Within DFT-HSE06, Ir incorporated on the Al sublattice in alpha-aluminium oxide [R-3c] (charge +1, spin 1/2, about C3 symmetry, nucleus: Ir with 6 O at 1.97 to 1.99 Å, part of the defect and with the most spin) (remark: transition-metal guests' couplings missed their lab check; much of the isotropic part may be the PAW potential's error; the PAW potential made test molecules' isotropic parts too large; the orbital term is left out, and may be large; the isotropic part lacks core polarization; in a test radical the isotropic part was over 25% off the all-electron value) is found to have a ¹⁹³Ir A-tensor principal component of least magnitude of -30.3 MHz, an intermediate-magnitude principal component of the Ir-193 HFC tensor of -98.5 MHz and a largest-magnitude principal component of the Ir-193 HFC tensor of -98.5 MHz.